Simulation summary

| formula | space group | theory | result |
|---|---|---|---|
| rhombohedral cadmium orthotellurate (Cd3TeO6) | R-3, #148 | r2SCAN | κ_ph,a (300 K, r2SCAN BTE) 4.72 W m⁻¹ K⁻¹; lattice contribution to the thermal conductivity along b at room temperature (Boltzmann transport, r2SCAN meta-GGA) 4.72 W m⁻¹ K⁻¹; c-axis lattice thermal conductivity at room temperature from the Boltzmann transport equation with r2SCAN 4.15 W m⁻¹ K⁻¹; mean free path above which phonons carry half of the heat at room temperature (Boltzmann transport, r²SCAN) 54.1 nm; average lattice thermal conductivity κ_L at room temperature without isotope scattering (Boltzmann transport equation, r2SCAN) 4.56 W m⁻¹ K⁻¹; four-phonon scattering fraction for heat-carrying modes at room temperature from the Boltzmann transport equation with r2SCAN 9.1 % |
| tetragonal La3S4 | I4/mmm, #139 | r2SCAN | net magnetization 0.0 μ_B/atom |